DFT results

Calculations on Ti_Sn in delta-AuSn (1-in-16 replacement) with r²SCAN yield a unit-cell edge length a of 4.336 Å, a unit cell dimension c of 5.603 Å, an average distance from the dopant site to its 6 nearest neighbors of 2.799 Å and an atomic volume change ΔΩ/Ω_0 of -1.010 %.
With MACE-MPA-0 (machine-learned potential), we obtain for Ti8CoNi3 [C2/m, #12] a formation energy of -0.3 eV atom⁻¹.
Calculations on MgLa2Co2 [Immm] with r2SCAN+rVV10 yield an atomic volume of 22 Å³ per atom.
Calculations on ZrIrCu [Cmcm, #63] with MACE-MPA-0 (machine-learned potential) yield a lowest optical phonon frequency at Γ (imaginary shown as negative) of 78.67 cm⁻¹.
Calculations on a (001)-oriented Pd3AuCu surface [C2/c, #15] (8.9 Å thick) with r²SCAN yield a surface energy γ of 1.4 J/m^2.
Calculations on a (110)-oriented TiTaWAl surface [P4mm, #99] (6.9 Å thick) with MS-PBEl yield an average DOS within approximately ±0.2 eV of the Fermi level of 0.934 states/eV per atom.
With LDA (VWN), we obtain for Ir3Rh2 [I4/mmm, #139] an average DOS within approximately ±0.4 eV of the Fermi level of 1.119 states/eV per atom.
Calculations on a (110)-oriented SrY4Se5 surface [C2/m, #12] (7.7 Å thick) with BEEF-vdW yield an electron work function of 3.6 eV.
Calculations on a (010)-oriented SrCa3Zn surface [Cm, #8] (8.2 Å thick) with HSE yield an average DOS within approximately ±0.2 eV of the Fermi level of 1.020 states/eV per atom.
Calculations on Pb_Sb in La6RhSb2 [P31m, #157] (1-in-6 replacement) with r²SCAN (remark: doubtful: it includes the strain energy of another functional's geometry) yield a substitution energy of 1.2 eV.
Calculations on Ag2Al [Cm, #8] with r²SCAN yield an average DOS within approximately ±0.4 eV of the Fermi level of 0.260 states/eV per atom.
With GGA-PBEsol, we obtain for neutral Ti_Ta in Ti2TaNbC3 [R3m, #160] (28-atom supercell) an average DOS within approximately ±0.4 eV of the Fermi level of 0.542 states/eV per atom.